DFT results

DFT (r2SCAN) run on amorphous phase of In-Ga-Zn-O with 1:4:1 cation stoichiometry, Ga atom (with a share of the trapped electrons; neighbours O at 1.87, 1.94 and 1.95 Å; nearest metal Ga at 2.46 Å; 1.35 Å from the defect) at an O vacancy (charge 0; the missing O was bonded to 3 Ga; nearest metals Ga at 1.4 Å, Ga at 1.7 Å, Ga at 2.0 Å, Ga at 3.3 Å and Ga at 3.7 Å) (remark: a learned potential made the glass; includes a lasting rearrangement of the glass) finished: s-electron gain inside the atomic sphere vs. the same atom with no defect = 0.07
DFT (r2SCAN) run on amorphous phase of In-Ga-Zn-O with 10:1:1 cation stoichiometry, In atom (with a share of the trapped electrons; neighbours O at 2.09, 2.21, 2.32 and 2.38 Å; nearest metal In at 3.03 Å; 2.85 Å from the defect) at interstitial H (charge -1; as a hydroxyl; nearest metals Zn at 2.5 Å, In at 2.6 Å, In at 2.8 Å, In at 2.9 Å and In at 3.3 Å) (remark: a learned potential made the glass; it may ionize in a larger cell; metals trap two of the electrons, and in HSE06 such forms are almost never as stable as charge +1) finished: s-electron gain inside the atomic sphere vs. the same atom with no defect = 0.13
DFT (r2SCAN) run on amorphous phase of In-Ga-Zn-O with 2:1:3 cation stoichiometry, In atom (with a share of the trapped electrons; neighbours O at 2.10, 2.10 and 2.38 Å; nearest metal Zn at 2.64 Å; 1.61 Å from the defect) at an O vacancy (charge 0; the missing O was bonded to 2 In and 2 Zn; nearest metals In at 1.6 Å, Zn at 1.8 Å, In at 2.3 Å, Zn at 2.5 Å and Zn at 3.4 Å) (remark: a learned potential made the glass) finished: s-electron gain inside the atomic sphere vs. the same atom with no defect = 0.15
DFT (r2SCAN) run on amorphous phase of In-Ga-Zn-O with 3:1:1 cation stoichiometry, Ga atom (with a share of the trapped electrons; neighbours O at 1.84, 1.84 and 1.89 Å; nearest metal In at 2.74 Å; 1.67 Å from the defect) at an O vacancy with one H 3.6 Å away (charge -1; as H on metal; the missing O was bonded to 3 In; the metals nearest to the vacant site are Ga at 1.7 Å, In at 1.7 Å, In at 2.3 Å, In at 3.1 Å and In at 3.1 Å) (remark: a learned potential made the glass; it may ionize in a larger cell; metals trap two of the electrons, and in HSE06 such forms are almost never as stable as charge +1) finished: s-electron gain inside the atomic sphere vs. the same atom with no defect = 0.06
DFT (r2SCAN) run on amorphous phase of In-Ga-Zn-O with 2:3:1 cation stoichiometry, Ga atom (with a share of the trapped electrons; neighbours O at 1.89, 1.91 and 2.04 Å; nearest metal Zn at 2.62 Å; 1.51 Å from the defect) at an O vacancy (charge 0; the missing O was bonded to 2 Ga and 1 Zn; nearest metals Ga at 1.5 Å, Zn at 1.8 Å, In at 2.5 Å, Ga at 3.0 Å and Zn at 3.2 Å) (remark: a learned potential made the glass) finished: s-electron gain inside the atomic sphere vs. the same atom with no defect = 0.13
DFT (r2SCAN) run on amorphous Ga-Zn mixed oxide with a molar Ga-to-Zn ratio of 5:1, Ga atom (with a share of the trapped electrons; neighbours O at 1.85, 1.91 and 1.97 Å; nearest metal Ga at 2.40 Å; 1.56 Å from the defect) at an O vacancy with one H 2.2 Å away (charge -1; as H on metal; the missing O was bonded to 2 Ga and 1 Zn; the metals nearest to the vacant site are Ga at 1.4 Å, Ga at 1.6 Å, Zn at 2.4 Å, Ga at 2.7 Å and Zn at 3.1 Å) (remark: a learned potential made the glass; metals trap two of the electrons) finished: s-electron gain inside the atomic sphere vs. the same atom with no defect = 0.10
DFT (r2SCAN) run on amorphous phase of In-Ga-Zn-O with 2:1:2 cation stoichiometry, In atom (with a share of the trapped electrons; neighbours O at 2.06, 2.21 and 2.33 Å; nearest metal Ga at 2.70 Å; 2.45 Å from the defect) at interstitial H (charge -1; as a hydroxyl; nearest metals Zn at 2.3 Å, Zn at 2.4 Å, In at 2.4 Å, Zn at 2.5 Å and Ga at 3.3 Å) (remark: a learned potential made the glass; it may ionize in a larger cell; metals trap two of the electrons, and in HSE06 such forms are almost never as stable as charge +1) finished: s-electron gain inside the atomic sphere vs. the same atom with no defect = 0.29
DFT (r2SCAN) run on amorphous In-Zn mixed oxide with a molar In-to-Zn ratio of 5:1, In atom (with a share of the trapped electrons; neighbours O at 2.16, 2.16, 2.19 and 2.33 Å; nearest metal In at 2.93 Å; 1.87 Å from the defect) at an O vacancy (charge 0; the missing O was bonded to 3 In; nearest metals In at 1.5 Å, In at 1.9 Å, In at 2.7 Å, In at 2.8 Å and Zn at 2.9 Å) (remark: a learned potential made the glass) finished: s-electron gain inside the atomic sphere vs. the same atom with no defect = 0.09
DFT (r2SCAN) run on amorphous phase of In-Ga-Zn-O with 1:1:2 cation stoichiometry, Zn atom (with a share of the trapped electrons; neighbours O at 1.97, 2.03 and 2.08 Å; nearest metal Zn at 2.42 Å; 1.64 Å from the defect) at an O vacancy with one H 2.4 Å away (charge -1; as H on metal; the missing O was bonded to 1 In, 1 Ga and 2 Zn; the metals nearest to the vacant site are Zn at 1.5 Å, Zn at 1.6 Å, In at 2.0 Å, Ga at 3.0 Å and Ga at 3.6 Å) (remark: a learned potential made the glass; it may ionize in a larger cell; metals trap two of the electrons, and in HSE06 such forms are almost never as stable as charge +1; includes a lasting rearrangement of the glass) finished: s-electron gain inside the atomic sphere vs. the same atom with no defect = 0.07
DFT (r2SCAN) run on amorphous In-Zn mixed oxide with a molar In-to-Zn ratio of 2:1, In atom (with a share of the trapped electrons; neighbours O at 2.08, 2.25, 2.36 and 2.49 Å; nearest metal Zn at 2.76 Å; 1.8 Å from the defect) at an O vacancy with one H 4.4 Å away (charge -1; as H on metal; the missing O was bonded to 2 In and 2 Zn; the metals nearest to the vacant site are In at 1.8 Å, In at 2.0 Å, Zn at 2.2 Å, Zn at 3.2 Å and In at 3.5 Å) (remark: a learned potential made the glass; the structure isn't a minimum in HSE06; it may ionize in a larger cell; metals trap two of the electrons, and in HSE06 such forms are almost never as stable as charge +1) finished: s-electron gain inside the atomic sphere vs. the same atom with no defect = 0.14